{"compound": "TiMnNa2S4", "space_group": "#10", "system": "Fe_Mn, 1 in 4", "method": "r²SCAN+rVV10", "remark": "doubtful: it includes the strain energy of another functional's geometry", "energy of substitution [eV]": 1.32}
{"compound": "AlNiPdHf", "space_group": "#164", "system": "Pd_Hf⁰, 32-atom cell, from the pure elements", "method": "rev-vdW-DF2", "remark": "doubtful: it includes the strain energy of another functional's geometry", "energy of formation [eV]": 1.86}
{"compound": "Zn3Se2Te", "space_group": "C222", "system": "Fe substituting for Zn (next to 3 Se and 1 Te), 1 in 12", "method": "r2SCAN", "energy of substitution [eV]": 1.21}
{"compound": "GeSi5", "space_group": "#11", "system": "(010) surface, 5.8 Å film, hydrogen-capped", "method": "HSE06", "calculated bandgap energy [eV]": 2.13}